Computed values

| Formula | Space group | Theory | Result |
|---|---|---|---|
| ScCoAl | Amm2 | DFT-r2SCAN | plasma frequency 1.69 eV; rms Fermi velocity 1.72 ×10⁵ m/s; resistivity times mean free path 32.7 ×10⁻¹⁶ Ω m²; lowest plasma frequency 1.23 eV; highest plasma frequency 1.88 eV; resistivity times mean free path along best axis 24.8 ×10⁻¹⁶ Ω m² |
| Y6Ir5Cu | Immm | DFT-r2SCAN | energy of formation -0.79 eV/atom |
| Ni5Pt | P4/mmm | DFT-r2SCAN | volume 11.5 Å³/atom |
| V2MoSe6 | C2/m | r2SCAN+rVV10 | energy of formation -0.74 eV/atom |